Computed values

GGA-PBEsol run on monoclinic ordered In₀.₆Ga₀.₄N (Cm, no. 8), -0.75% uniaxial deformation along [010] finished: volume = 13.7 Å³ per atom